First-principles data

4H-SiC, Auᵢ center, lowest-energy structure taken separately for each charge / HSE06 hybrid DFT (remark: not checked against measurements) / Ω_rel for q = +1 with E_F at the valence-band maximum: 17.5 Å^3 / relaxation volume of the defect with charge +1, electron chemical potential at the CBM: 17.9 Å^3 / rate of change of the formation energy with equibiaxial tensile strain in (001), charge +1, Fermi level at the top of the valence band: -486 meV/% / dE_f/dε for uniaxial stress ∥ [100] (ε > 0 in tension, q = +1, E_F = E_VBM, min. over orientations): -195 meV/% / maximum strain derivative of the defect formation energy over orientations, uniaxial tension along [100], charge state +1, Fermi level at the VBM: -191 meV/%